DFT results

Formula & Space group & Case & Theory & Result \\
\hline
ilmenite-type sodium manganese trichloride & - & Al$_\text{Mn}$ defect, 1 in 6 & PBEsol & unit cell dimension a 6.502 Å; c lattice constant 18.42 Å; mean distance between the dopant and its 6 nearest neighbours 2.371 Å; lattice volume change on a per-atom basis -0.984 % \\
Nb$_3$Cu intermetallic & Pm$\bar{3}$n, cubic & - & r2SCAN & unit cell dimension a 5.101 Å; calculated density 8.563 g/cm^3; mean NN distance 2.626 Å; mean interatomic distance between copper and its 12 nearest neighbouring atoms 2.852 Å \\